Computed values

formula; space group; case; method; remark; result
RhU2C2; I4/mmm, tetragonal; -; r²SCAN; -; "density of states within about 0.2 eV of the Fermi energy 0.767 states/eV per atom; DOS spin polarization near EF 72.87 %; max. atomic spin moment ms 1.458 μ_B"
NiIrY2; P2_1/m, monoclinic; -; r²SCAN; -; formation energy from the elements -0.68 eV atom⁻¹
HgZn3BeTe5; P1, triclinic; -; SevenNet-l3i5 (machine-learned potential); -; bulk modulus B0 44 GPa
Mg2YAg; Cmcm; neutral Ag-on-Mg antisite, 32-atom cell, from the pure elements; LDA; doubtful: it includes the strain energy of another functional's geometry; E_form 0.02 eV
W2Mo3; I4/mmm; (110) surface, 8.9 Å film; r²SCAN; -; "mean nearest-neighbor separation 2.664 Å; slab thickness between the outermost nuclei 6.585 Å; shortest interatomic distance 2.650 Å"
Ti4AlSiN2; P-6m2; (11-20) surface, 4.4 Å film; HSE06; -; WF 3.42 eV
AlCu2Ba; P6_3/mmc, hexagonal; -; PBEsol; -; bulk modulus B0 54 GPa
Rb2CoF6; Fm-3m; -; PBEsol; doubtful; formation energy from the elements -2.29 eV atom⁻¹
Y6As5Bi; C2/m, monoclinic; -; PET-OMAD-S (machine-learned potential); -; formation energy from the elements -1.46 eV atom⁻¹
In4AuIrSr2; Pm, monoclinic; -; HISS; -; computed bandgap energy 0.00 eV
Mg5Pd4Ni; P4/mmm; -; r²SCAN; -; formation energy from the elements -0.59 eV atom⁻¹
Sr2SiS4; P2_1/m, monoclinic; I substitutional on S (site 2 of 3), 1 of 16 replaced; r2SCAN+D3(BJ); -; energy of substitution 1.75 eV